Simulation summary

We ran GGA-PBEsol on perovskite-type BaTiO₃ co-doped on the Ti sublattice with 1 Al and 1 Ta per 8 formula units (lowest arrangement found, stress-free, space group Cm) (remark: not checked against measurements) and found that its lowest zone-center optical phonon frequency of the 40-atom cell without LO-TO splitting is 97 cm^-1 and its highest long-wavelength optical phonon frequency (40-atom cell, no longitudinal-transverse splitting) is 805 cm^-1. When the ionizing collision of an electron with a free PF₂Cl molecule producing PFCl + F⁺ + 2e is calculated with ωB97M-V//ωB97X-D3(BJ) (remark: not checked against measurements), the 0 K thermochemical threshold energy is 22.78 eV. We ran HSE06 on r²SCAN+rVV10 geometries on an isolated slab with 5 metal-atom layers built from bulk non-polar Pbcn HfO₂ in the (100) orientation (indexed on a 4.9 × 5.7 × 5.2 Å cell, bare) (remark: this method missed its lab check; the k-mesh can miss a band edge) and found that its ionisation energy from the bulk band edge (mean of both faces) is 8.88 eV. We ran CCSD(T)//ωB97X-D3(BJ) on the gas-phase dissociative ionization e⁻ + WF(NH2) → W(NH2)⁺ + F + 2 e⁻ (remark: not checked against measurements; a ground state's spin is unsure) and found that its 0 K thermochemical threshold energy is 12.88 eV.